DFT results

Task: estimate the PBEsol+DMFT result for the Sn_Al defect in intermetallic Nb₆PtAl (Pm3̄) (sublattice concentration 1/4).
Answer: largest long-lived d-shell local moment in the paramagnetic state 0.191 Bohr magnetons and maximum short-time (τ = 0) d-shell moment 1.749 Bohr magnetons

Q: What does PBEsol+DMFT give for the Br_S defect (next to 3 Ti) in TiMoS₂Se₂ (P3m1) (sublattice concentration 1/8)?
A: The largest long-lived d-shell local moment in the paramagnetic state is 0.206 Bohr magnetons and the maximum short-time (τ = 0) d-shell moment is 1.760 Bohr magnetons.

Q: What does PBEsol+DMFT give for the (100) facet of intermetallic Fe₂CoNi₃ (Cmmm) (slab thickness = 6.9 Å)?
A: The largest long-lived d-shell local moment in the paramagnetic state is 2.765 Bohr magnetons and the maximum short-time (τ = 0) d-shell moment is 2.899 Bohr magnetons.

Task: estimate the PBEsol+DMFT result for intermetallic MoRh₃Zn₂ (P4/mmm).
Answer: largest long-lived d-shell local moment in the paramagnetic state 0.118 Bohr magnetons, maximum short-time (τ = 0) d-shell moment 1.786 Bohr magnetons and quasiparticle mass renormalisation 1.148

Task: estimate the PBEsol+DMFT result for the Ag_Rh defect in intermetallic ScHfRhZn (F4̄3m) (sublattice concentration 1/8).
Answer: largest long-lived d-shell local moment in the paramagnetic state 0.077 Bohr magnetons and maximum short-time (τ = 0) d-shell moment 1.226 Bohr magnetons

Task: estimate the PBEsol+DMFT result for the Zn_Al defect (next to 6 Al, 4 Co and 4 Cu) in intermetallic CoNi₂Cu₂Al₅ (P4mm) (sublattice concentration 1/20).
Answer: largest long-lived d-shell local moment in the paramagnetic state 0.266 Bohr magnetons and maximum short-time (τ = 0) d-shell moment 1.316 Bohr magnetons

Q: What does PBEsol+DMFT give for double perovskite Bi₂MnNiO₆ (P2₁/c)?
A: The largest long-lived d-shell local moment in the paramagnetic state is 2.940 Bohr magnetons and the maximum short-time (τ = 0) d-shell moment is 3.128 Bohr magnetons.

Q: What does PBEsol+DMFT give for the (101̄0) facet of intermetallic MnCo (P3̄m1) (slab thickness = 6.3 Å)?
A: The largest long-lived d-shell local moment in the paramagnetic state is 2.322 Bohr magnetons and the maximum short-time (τ = 0) d-shell moment is 2.929 Bohr magnetons.

Q: What does PBEsol+DMFT give for the (110) facet of intermetallic Co₄PtAl₅ (P4/mmm) (slab thickness = 5.9 Å)?
A: The largest long-lived d-shell local moment in the paramagnetic state is 0.432 Bohr magnetons, the maximum short-time (τ = 0) d-shell moment is 1.414 Bohr magnetons and the quasiparticle mass renormalisation is 1.620.

Task: estimate the PBEsol+DMFT result for Ba4CuAgAu2O8 (I4/mmm) (remark: doubtful: the cells may be in different spin or electronic states, so their differences needn't come from the stated change).
Answer: largest long-lived d-shell local moment in the paramagnetic state 0.095 Bohr magnetons and maximum short-time (τ = 0) d-shell moment 0.792 Bohr magnetons

Q: What does PBEsol+DMFT give for Mg₂Ni₃O₈ (magnesium nickel oxide) (C2/m)?
A: The largest long-lived d-shell local moment in the paramagnetic state is 0.012 Bohr magnetons and the maximum short-time (τ = 0) d-shell moment is 1.181 Bohr magnetons.

Task: estimate the PBEsol+DMFT result for intermetallic ScCo₂Mg (Cmcm).
Answer: largest long-lived d-shell local moment in the paramagnetic state 0.186 Bohr magnetons, maximum short-time (τ = 0) d-shell moment 1.352 Bohr magnetons and quasiparticle mass renormalisation 1.407

Q: What does PBEsol+DMFT give for Pt4In7Fe (Amm2) (middle pair)?
A: The largest long-lived d-shell local moment in the paramagnetic state is 2.881 Bohr magnetons and the maximum short-time (τ = 0) d-shell moment is 2.996 Bohr magnetons.

Task: estimate the PBEsol+DMFT result for BaMo₂F₈ (barium molybdenum fluoride) (Immm) (remark: not the ground state).
Answer: largest long-lived d-shell local moment in the paramagnetic state 2.883 Bohr magnetons and maximum short-time (τ = 0) d-shell moment 2.974 Bohr magnetons

Q: What does PBEsol+DMFT give for a neutral In vacancy (6-fold site) in MnSnIn4S8 (R3m) (28-atom cell) (remark: not the ground state)?
A: The largest long-lived d-shell local moment in the paramagnetic state is 3.897 Bohr magnetons and the maximum short-time (τ = 0) d-shell moment is 4.022 Bohr magnetons.

Task: estimate the PBEsol+DMFT result for the Nb_Si defect in alpha-cristobalite SiO₂ (25% Nb-doped).
Answer: largest long-lived d-shell local moment in the paramagnetic state 0.862 Bohr magnetons and maximum short-time (τ = 0) d-shell moment 1.489 Bohr magnetons

Q: What does PBEsol+DMFT give for NaCrSe₂ (sodium chromium selenide) (R3m)?
A: The largest long-lived d-shell local moment in the paramagnetic state is 3.268 Bohr magnetons and the maximum short-time (τ = 0) d-shell moment is 3.462 Bohr magnetons.

Task: estimate the PBEsol+DMFT result for Bi substituting for Te (next to 1 V and 2 Zr) in Zr3VTe8 (R-3m) (1 in 16).
Answer: largest long-lived d-shell local moment in the paramagnetic state 2.156 Bohr magnetons and maximum short-time (τ = 0) d-shell moment 2.612 Bohr magnetons

Q: What does PBEsol+DMFT give for Tl₂CrFeF₆ (thallium chromium iron fluoride) (I4/mmm)?
A: The largest long-lived d-shell local moment in the paramagnetic state is 3.923 Bohr magnetons and the maximum short-time (τ = 0) d-shell moment is 3.953 Bohr magnetons.

Q: What does PBEsol+DMFT give for intermetallic Al₄Co (C2/m)?
A: The largest long-lived d-shell local moment in the paramagnetic state is 0.094 Bohr magnetons, the maximum short-time (τ = 0) d-shell moment is 1.329 Bohr magnetons and the quasiparticle mass renormalisation is 1.171.

Q: What does PBEsol+DMFT give for the (101̄0) facet of RuB (ruthenium boride) (P6₃/mmc) (slab thickness = 4.9 Å)?
A: The largest long-lived d-shell local moment in the paramagnetic state is 0.125 Bohr magnetons, the maximum short-time (τ = 0) d-shell moment is 1.527 Bohr magnetons and the quasiparticle mass renormalisation is 1.185.

Q: What does PBEsol+DMFT give for the neutral Bi_S defect (3-fold site) in MnBiS₂Br (C2/m) (supercell of 30 atoms) (remark: not the ground state)?
A: The largest long-lived d-shell local moment in the paramagnetic state is 4.832 Bohr magnetons and the maximum short-time (τ = 0) d-shell moment is 4.849 Bohr magnetons.

Task: estimate the PBEsol+DMFT result for a neutral Mn vacancy (11-fold site) in Mn7P4 (P-6m2) (33-atom cell).
Answer: largest long-lived d-shell local moment in the paramagnetic state 3.508 Bohr magnetons and maximum short-time (τ = 0) d-shell moment 3.669 Bohr magnetons

Task: estimate the PBEsol+DMFT result for C substituting for N (site 7 of 8) in Ti5Cr3N8 (P4mm) (6.25% C).
Answer: largest long-lived d-shell local moment in the paramagnetic state 2.105 Bohr magnetons and maximum short-time (τ = 0) d-shell moment 2.618 Bohr magnetons

Q: What does PBEsol+DMFT give for SrRuO₃ (strontium ruthenium oxide) (I4/mcm)?
A: The largest long-lived d-shell local moment in the paramagnetic state is 1.203 Bohr magnetons and the maximum short-time (τ = 0) d-shell moment is 1.845 Bohr magnetons.

Task: estimate the PBEsol+DMFT result for the (100) facet of CoGe₂ (cobalt germanide) (C2/m) (slab thickness = 3.6 Å).
Answer: largest long-lived d-shell local moment in the paramagnetic state 0.102 Bohr magnetons, maximum short-time (τ = 0) d-shell moment 1.369 Bohr magnetons and quasiparticle mass renormalisation 1.191

Q: What does PBEsol+DMFT give for Ti3Ni (P4/mmm)?
A: The largest long-lived d-shell local moment in the paramagnetic state is 0.180 Bohr magnetons, the maximum short-time (τ = 0) d-shell moment is 1.672 Bohr magnetons and the quasiparticle mass renormalisation is 1.240.

Task: estimate the PBEsol+DMFT result for Zr₂VMnGe₂ (zirconium vanadium manganese germanide) (P4̄m2).
Answer: largest long-lived d-shell local moment in the paramagnetic state 1.908 Bohr magnetons and maximum short-time (τ = 0) d-shell moment 2.679 Bohr magnetons

Q: What does PBEsol+DMFT give for the neutral W_Cr defect in WCr₂BiO₈ (tungsten chromium bismuth oxide) (Cmmm) (supercell of 24 atoms)?
A: The largest long-lived d-shell local moment in the paramagnetic state is 2.917 Bohr magnetons and the maximum short-time (τ = 0) d-shell moment is 3.079 Bohr magnetons.

Task: estimate the PBEsol+DMFT result for the Ga_Mg defect in Mg₂In₃MnS₈ (magnesium indium manganese sulfide) (R3̄m) (sublattice concentration 1/4).
Answer: largest long-lived d-shell local moment in the paramagnetic state 4.507 Bohr magnetons and maximum short-time (τ = 0) d-shell moment 4.552 Bohr magnetons

Q: What does PBEsol+DMFT give for the Nb_Ni defect in 2H-BaNiO₃ (P6₃/mmc) (sublattice concentration 1/6)?
A: The largest long-lived d-shell local moment in the paramagnetic state is 0.619 Bohr magnetons and the maximum short-time (τ = 0) d-shell moment is 1.277 Bohr magnetons.

Task: estimate the PBEsol+DMFT result for the Al_Fe defect in MnFeGe (manganese iron germanide) (Pmmn) (sublattice concentration 1/8).
Answer: largest long-lived d-shell local moment in the paramagnetic state 3.088 Bohr magnetons and maximum short-time (τ = 0) d-shell moment 3.340 Bohr magnetons